Computed values

RPBE ΔSCF on r2SCAN+rVV10 geometries gives a surface Mo atom (bonded to 10 Mo, and to Cl and Ta of the adsorbate; 0.1 Å above the adsorbate-free surface's top heavy atom; one of 4 alike) beside reacted TaCl5 (split into Cl3Ta (on Mo) and 2 × Cl (on Mo)) on pristine molybdenum (110) substrate (coverage 0.89 × 10¹⁴ cm⁻²) (remark: its lab check passed, but had no case like this; other products may be lower) a core-level Mo 3d5/2 binding energy (from the Fermi level, calibrated to one measured line) of 227.76 eV and a core-level Mo 3d5/2 binding-energy shift (relative to the substrate's own line) of -0.14 eV.